Compound, Case, Method, Remark, "Length of the Cl–Al bond formed in the reaction, in the product geometry [Å]"
amorphous AlOF model, "ligand transfer F* + SnCl4 → Cl* + SnFCl3, which hands Cl to a top Al atom (originally bonded to 4 F and 2 O), A = 1.39 nm² per surface cell", r2SCAN+rVV10, one site of one small amorphous model; the starting site has a lower form, 2.60
F-terminated α-Al₂O₃(0001) (15.3 F/nm²), "ligand transfer F* + SiCl(CH3)3 → Cl* + SiF(CH3)3, which hands Cl to a top Al atom (originally bonded to 3 O and 3 F), A = 1.37 nm² per surface cell", r2SCAN+rVV10, a surface atom is also pulled from its site; the product has a lower form, 2.05
"AlN(0001), with three F for every four top Al atoms", "ligand transfer F* + BCl3 → Cl* + BFCl2, which hands Cl to a top Al atom (originally bonded to 3 N and 3 F), 1.33 nm² cell", r2SCAN+rVV10, the polar slab has an unscreened field, 2.62